DFT results

According to DFT-PBEsol, Zn4SnGeO8 (C2/m, No. 12) (remark: doubtful) has a hole mass (harmonic mean over directions) of 2.453 m_e.
According to DFT-HSE06, RuGaO3 (R-3, No. 148) (at the lattice parameters of RuAlO3) has a magnetic moment of 0.2 μB/atom.
At the vdW-DF3-opt2 level, rock-salt InSb (Fm-3m) (at 1 GPa) shows a density of states within about 0.2 eV of the Fermi level of 0.642 states/eV per atom and a mean Fermi velocity of 9.834 10⁵ m/s.
At the DFT (LDA) level, PtCo4Ni (P3m1, No. 156) shows a magnetic moment of 1.2 μB/atom.